DFT results

SrMg<sub>2</sub>Pd<sub>2</sub> (I4/mmm, tetragonal) by r²SCAN (remark: metallic, and in good metals electrons carry most of the heat) => K/G 2.48, longitudinal sound velocity 4.20 km/s, shear sound velocity 2.15 km/s, average sound velocity 2.41 km/s, T<sub>Debye</sub> 256 K, κ<sub>min</sub> 0.60 W/m·K
BaCa<sub>2</sub>Zn<sub>2</sub>Sn<sub>2</sub> (R-3m, rhombohedral) by r²SCAN => E<sub>form</sub> -0.53 eV atom⁻¹
La<sub>3</sub>Ni<sub>2</sub>Cu<sub>2</sub>Ge<sub>2</sub>Si<sub>2</sub> (Immm, orthorhombic) by r²SCAN => absolute value of the nuclear quadrupole coupling constant of copper 2.13 MHz, highest Cu NQR frequency 1.07 MHz, electric field gradient V<sub>zz</sub> at Ge 8.88 ×10²¹ V/m², asymmetry parameter of the electric field gradient at Ge 0.34, absolute value of the nuclear quadrupole coupling constant of germanium 42.1 MHz, highest Ge NQR frequency 6.95 MHz
La<sub>2</sub>CuAu (Pmc2<sub>1</sub>, orthorhombic) by r²SCAN => worst-axis resistivity scaling figure of merit ρ<sub>0</sub> × λ 36.2 ×10⁻¹⁶ Ω m²
InTaVO<sub>6</sub> (C2/c, monoclinic) by r²SCAN+U => electron band mass 2.70 m₀
Y<sub>2</sub>Co<sub>2</sub>Ag (Cmmm, orthorhombic) by r²SCAN => E<sub>form</sub> -0.16 eV atom⁻¹
Cu<sub>3</sub>SbS<sub>2</sub> (C2/m, monoclinic) by r²SCAN => ε′(633 nm) 1.4, ε<sub>2</sub> at 633 nm 11
Hf<sub>2</sub>Ir<sub>5</sub>Ge (Pbam, orthorhombic), iridium-193 Mössbauer spectra by r²SCAN => site-averaged isomer shift δ<sub>IS</sub> (rel. to Ir metal) 0.05 mm/s